Simulation summary

AM05 predicts that Nb<sub>6</sub>TaZr [Amm2, #38] (+2.4% shear strain between [001] and [010]) has an average DOS within approximately ±0.2 eV of the Fermi level of 1.526 states/eV per atom.
PBEsol gives Ag<sub>4</sub>TiMg [Cmmm, #65] (-1.5% uniaxial strain along [100]) an average DOS within approximately ±0.2 eV of the Fermi level of 0.468 states/eV per atom, an E<sub>strained</sub> − E<sub>unstrained</sub> of 1.936 meV/atom and a σ (uniaxial, tension positive) of -2.624 GPa.
r2SCAN gives ZrCdAl2 [P4/mmm] (on the lattice of ZrGaAl2) an average DOS within approximately ±0.2 eV of the Fermi level of 0.234 states/eV per atom, a ⟨v<sub>F</sub>⟩ of 8.634 10⁵ m/s, a Voigt–Reuss–Hill shear modulus of 89.60 GPa, a Young's modulus E in the Hill approximation of 222.8 GPa, a c<sub>11</sub> of 259.7 GPa and a c<sub>12</sub> of 119.4 GPa.
MS1 predicts that Sc<sub>4</sub>AsTe<sub>4</sub> [C2/m, #12] has an average DOS within approximately ±0.2 eV of the Fermi level of 0.315 states/eV per atom.
LDA predicts that Ni<sub>3</sub>MnSe<sub>2</sub>S<sub>2</sub> [Cmm2, #35] (on the lattice of CoNi3Se2S2) has an average DOS within approximately ±0.2 eV of the Fermi level of 0.579 states/eV per atom.
PBEsol predicts that MnHf<sub>2</sub>S<sub>4</sub> [C2/m, #12] has an average DOS within approximately ±0.2 eV of the Fermi level of 0.374 states/eV per atom, an electron spin polarization in an energy window around E<sub>F</sub> of -18.58 % and a max. atomic spin moment m<sub>s</sub> of 3.510 Bohr magnetons.
mBEEF gives Ru<sub>2</sub>Hf<sub>2</sub>SiGe<sub>3</sub> [Amm2, #38] (on the lattice of Hf2Ni2SiGe3) an average DOS within approximately ±0.2 eV of the Fermi level of 0.493 states/eV per atom.
LDA gives Ga<sub>6</sub>PdBa [P4/mmm, #123] (-1% biaxial strain in the (001) plane) (remark: doubtful) an average DOS within approximately ±0.2 eV of the Fermi level of 0.338 states/eV per atom.
r2SCAN gives ZrTaCa<sub>2</sub>O<sub>6</sub> [R3, #146] an average DOS within approximately ±0.2 eV of the Fermi level of 0.292 states/eV per atom.
mBEEF gives Sc<sub>2</sub>LaMg<sub>3</sub> [P4/mmm, #123] an average DOS within approximately ±0.2 eV of the Fermi level of 0.981 states/eV per atom.
r2SCAN-L gives AuY<sub>3</sub>Mg<sub>3</sub>Si<sub>2</sub> [P-62m, #189] an average DOS within approximately ±0.2 eV of the Fermi level of 0.269 states/eV per atom.
SCAN+rVV10 gives Sc5RuAu4 [P4/mmm] an average DOS within approximately ±0.2 eV of the Fermi level of 0.585 states/eV per atom.